When cubic PtPdAgSb [F-43m] is calculated with GGA-PBEsol, the bulk modulus is 160 GPa.
We ran GGA-PBEsol on orthorhombic ordered AlP0.25As0.75 [Amm2] and found that its bulk modulus is 76 GPa.
When Ta3VC4 [Pm-3m] is calculated with PET-MAD-S 1.6 (machine-learned potential), the bulk modulus is 254 GPa.
When TaRhNiCu [I-4m2] is calculated with GGA-PBEsol, the bulk modulus is 242 GPa.
When tetragonal YZr2Ni2 [I4/mmm] is calculated with HSE, the bulk modulus is 103 GPa.
When cubic HfRuCoZn [F-43m] is calculated with GGA-PBEsol, the bulk modulus is 193 GPa.
When orthorhombic YTiAg4 [Cmmm] is calculated with GGA-PBEsol, the bulk modulus is 105 GPa.
When rhombohedral LaScSbTe [R3m] is calculated with MACE-MPA-0 (machine-learned potential), the bulk modulus is 55 GPa.
When orthorhombic Ca3CdO4 [Pmmm] is calculated with MACE-MPA-0 (machine-learned potential), the bulk modulus is 107 GPa.
When cubic InCuSb [F-43m] is calculated with HSE, the bulk modulus is 67 GPa.
When cubic MgHfAgZn [F-43m] is calculated with DFT-LDA, the bulk modulus is 113 GPa.
We ran GGA-PBEsol on tetragonal Mg2Y2Ag3Au [I4mm] and found that its bulk modulus is 73 GPa.
We ran GGA-PBEsol on tetragonal ordered In0.5Al0.5Si [P4/mmm] and found that its bulk modulus is 60 GPa.
We ran vdW-DF-cx on cubic CaLaAuIn [F-43m] and found that its bulk modulus is 57 GPa.
We ran GGA-PBEsol on rhombohedral ordered InP0.2As0.2Sb0.6 [R3m] and found that its bulk modulus is 48 GPa.
We ran HSE on hexagonal BaIn5 [P6/mmm] and found that its bulk modulus is 33 GPa.
When orthorhombic SrAgIn [Imm2] is calculated with HSE, the bulk modulus is 40 GPa.
When orthorhombic TaZrC2 [Pmmn] is calculated with GGA-PBEsol, the bulk modulus is 288 GPa.
When tetragonal Rb2NaTeH [P4/mmm] is calculated with GGA-PBEsol, the bulk modulus is 17 GPa.
We ran HSE on tetragonal LuCoIn5 [P4/mmm] and found that its bulk modulus is 77 GPa.
When tetragonal SrPb2SnTe4 [P4/mmm] is calculated with GGA-PBEsol, the bulk modulus is 42 GPa.
We ran GGA-PBEsol on monoclinic Ga2SSe2 [Cc] and found that its bulk modulus is 32 GPa.
When CsVCl6 [R-3] is calculated with DFT-LDA, the bulk modulus is 23 GPa.
When rhombohedral AlGa2B6 [R-3m] is calculated with HSE, the bulk modulus is 175 GPa.